a Ni₅Pd₂Fe(100) slab (No. 139) (3.6 Å film) was studied in HSE12s (remark: doubtful: it includes the strain energy of another functional's geometry), where its surface energy equals 1.07 J/m^2.
Ga₃AlMg₄Ba₄ (No. 107) was studied in DFT (PBEsol), where its average volume per atom equals 29.8 Å3/atom.
Within DFT (r2SCAN), germanium dioxide (No. 15) is found to have a mean bond length at the Ge site for 4-fold coordination of 1.743 Å.
Within DFT (r2SCAN), a neutral V(Ni) center in GaNiLa (No. 194) (24-atom cell) is found to have a DOS near E_F (about ±0.4 eV) of 0.977 states/eV per atom.
Within r²SCAN+SOC, a neutral La(Ba) center in BiLaBa (No. 139) (30-atom cell) is found to have a DOS near E_F (about ±0.4 eV) of 1.099 states/eV per atom.
A neutral V(B) center in Y₅BSe₄ (No. 87) (40-atom cell, from the pure elements) was studied in DFT (r2SCAN), where its formation energy E_f equals 1.72 eV.
Within DFT (PBEsol), a Cu(Zr) center in AlB2-type zirconium diboride (25% Cu) is found to have a DOS near E_F (about ±0.4 eV) of 0.250 states/eV per atom.
a Ga₂Fe₃Nb(101̄0) slab (No. 164) (10.7 Å film) was studied in DFT (PBEsol), where its net spin moment equals 0.34 μB/atom.
Within PBEsol+D3(BJ), a neutral V(Sb) center in Pb₂K₂AsSb (No. 156) (24-atom cell) (remark: doubtful) is found to have a cell spin magnetic moment of 0.333 μ_B and a maximum spin magnetic moment on a single atom of 0.066 μ_B.
Within hybrid DFT (HSE06), a neutral Krᵢ center in PdCsO₆I (No. 149) (27-atom cell) is found to have a computed widest gap in the density of states around E_F of 3.308 eV and a computed energy separation between the highest filled and lowest empty states of 3.308 eV.
a CrW(001) slab (No. 129) (6.0 Å film) was studied in DFT (PBEsol), where its surface energy equals 4.05 J/m^2.
Within rev-vdW-DF2, a Cu₂Au₃Pd₃(100) slab (No. 71) (3.9 Å film) is found to have a work function φ of 5.37 eV.
Ag₂MgCa₃ (No. 123) was studied in PET-MAD-S 1.6 (machine-learned potential), where its average volume per atom equals 27.0 Å3/atom.
Within hybrid DFT (HSE06), a Pb(Sn) center in SnInAgTe₄ (No. 82) (1 in 5) (remark: doubtful: it includes the strain energy of another functional's geometry) is found to have a substitution energy E_sub of 0.54 eV.
HgB2C8N8 (P-3m1) was studied in MACE-MPA-0+D3(BJ) (machine-learned potential) (remark: without LO-TO splitting), where its top zone-centre optical mode equals 2304 1/cm.
A Se(P) center (next to 4 Ga) in Ga₂InP₂Sb (No. 44) (1 in 10) was studied in optPBE-vdW (remark: doubtful: it includes the strain energy of another functional's geometry), where its substitution energy E_sub equals 0.12 eV.
Within DFT (PBEsol), Sc6CuTeSe (P-6) is found to have a longitudinal sound speed in the polycrystalline material of 5.408 km/s, a polycrystalline transverse sound velocity of 3.115 km/s and a θ_D from elastic constants of 378.4 K.
Within r²SCAN+rVV10, an atomically thin sheet of Ge₂SbSe₃ (No. 11) (2 layers) is found to have a work function φ of 5.15 eV.
Within hybrid DFT (HSE06), a neutral V(Te) center in manganese silicon telluride (No. 163) (44-atom cell, from the pure elements) (remark: not the ground state; doubtful: it includes the strain energy of another functional's geometry) is found to have a formation energy E_f of 1.85 eV.
A neutral V(Y) center (next to 1 Ir and 5 Te) in IrY₄Te₃ (No. 65) (32-atom cell, from the pure elements) was studied in DFT (PBEsol), where its formation energy E_f equals 2.09 eV.
A slab cut parallel to the (010) plane of chromia (about 8 Å thick) was studied in MS-B86bl (remark: not the ground state), where its computed VBM–CBM gap equals 0.99 eV.
Within AM05, SiSO (I212121) (remark: doubtful: it includes the strain energy of another functional's geometry) is found to have a ΔH_f of -1.60 eV per atom.
a Mo₈W₃Nb(010) slab (No. 65) (4.7 Å film) was studied in PET-OMAD-S (machine-learned potential), where its surface energy equals 3.79 J/m^2.
SnBaK₂I₆ (No. 146) was studied in hybrid DFT (HSE06), where its computed widest gap in the density of states around E_F equals 3.635 eV and its computed energy separation between the highest filled and lowest empty states equals 3.635 eV.